We ran DFT (r2SCAN) on Hf6C5N in C2/m and found that its energy of formation is -1.3 eV per atom. When a potassium atom occupying a barium lattice site in Ba2ErBiO6 in C2/m, no. 12 is calculated with the study of a defect (r²SCAN, against HSE06's band edges), the dopant's formation energy in mid-gap is 0.51 eV. We ran DFT (r2SCAN) on Ca2Zn3Ga in Cm, no. 8 and found that its net moment is 0.0 μB per atom. We ran DFT (r2SCAN) on Sc4Te3 in Cmmm, no. 65 and found that its energy of formation is -1.0 eV per atom.